First-principles data

a-TiO<sub>2</sub> with an OH site density of 4.1 sites/nm², reaction O-H* + Si(nPr)(OMe)3 → O-Si(nPr)(OMe)2* + MeOH (Si(nPr)(OMe)3 = trimethoxy(propyl)silane), 1.46 nm² surface unit cell, gas-phase pressure of 10 Pa
functional: transition-state theory on HSE06-D3(BJ)//r2SCAN+rVV10
remark: r2SCAN+rVV10 missed its lab check on sticking probabilities; one patch of a glass that a learned potential made; the saddle covers only part of the step; the saddle may be that of another motion
log10 of the rate constant from the adsorbed state in s⁻¹ at 250 °C: 6.5
log10 of the reactive sticking probability at 250 °C: -0.7